Simulation summary

Within HSE, Hg substituting for Al in IrAl2O6 [P42/mnm] (1 in 8) is found to have an energy of substitution of 9.72 eV.
Within mBEEF, Ca_Y (site 1 of 2) in triclinic La1 O9 Sc3 Y2 [P1, triclinic] (1 out of 4) (remark: doubtful: it includes the strain energy of another functional's geometry) is found to have an energy of substitution of 3.77 eV.
Within GGA-PBEsol, Mo_P in cubic Ag3 P1 Se4 [P-43n, cubic] (1 out of 4) is found to have an energy of substitution of 0.19 eV.
Mo_Ta in orthorhombic Au5 Ta1 [Amm2, orthorhombic] (1 out of 6) was studied in PET-OMat-S (machine-learned potential), where its energy of substitution equals 0.79 eV.
Y_Hf in tetragonal Co2 Hf1 Si2 [I4/mmm, tetragonal] (1 out of 5) was studied in DFT-LDA (remark: doubtful: it includes the strain energy of another functional's geometry), where its energy of substitution equals -0.19 eV.
Mo_Nb (next to 6 Nb and 2 Ti) in tetragonal Nb8 Ti1 [I4/mmm, tetragonal] (1 out of 24) was studied in r2SCAN+D3(BJ), where its energy of substitution equals -0.26 eV.
Within MACE-MPA-0+D3(BJ) (machine-learned potential), Sc substituting for Ba (site 2 of 2) in Ba2ZnO3 [C2/c] (1 in 8) is found to have an energy of substitution of -1.02 eV.
S_C (next to 3 Hf and 3 Zr) in monoclinic C2 Hf4 N5 Zr3 [Cm, monoclinic] (1 out of 6) was studied in r²SCAN, where its energy of substitution equals 0.18 eV.
Fe_Ga (site 1 of 2) in rhombohedral As3 Ga1 In2 [R3, rhombohedral] (1 out of 4) was studied in r²SCAN, where its energy of substitution equals 1.52 eV.
As_Sb (4-fold site) in orthorhombic Ba2 Cu4 Ge1 Sb3 [C222, orthorhombic] (1 out of 9) was studied in PET-OMat-S (machine-learned potential), where its energy of substitution equals 0.00 eV.
Within PET-OMat-S (machine-learned potential), Au_Ru in tetragonal Co1 Ir1 Ru1 [I4mm, tetragonal] (1 out of 9) is found to have an energy of substitution of 0.80 eV.
N substituting for C in LaPt2B2C [I4/mmm] (1 in 5) was studied in PET-OMat-S (machine-learned potential), where its energy of substitution equals -1.91 eV.
Si substituting for Cd in chalcopyrite CdGeP2 [I-42d] (1 in 10) was studied in MS0 (remark: doubtful: it includes the strain energy of another functional's geometry), where its energy of substitution equals 2.24 eV.
Within PET-OMat-S (machine-learned potential), Au_Cu in cubic Al2 Cu1 Ni1 [Fm-3m, cubic] (1 out of 8) is found to have an energy of substitution of 0.22 eV.
Sn substituting for Mg in Heusler MgNi2In [Fm-3m] (1 in 8) was studied in PET-MAD-S 1.6 (machine-learned potential), where its energy of substitution equals 0.40 eV.
Within vdW-DF2, Ca_Cu in T′-La2CuO4 [I4/mmm, tetragonal] (1 out of 5) (remark: doubtful: it includes the strain energy of another functional's geometry) is found to have an energy of substitution of -4.46 eV.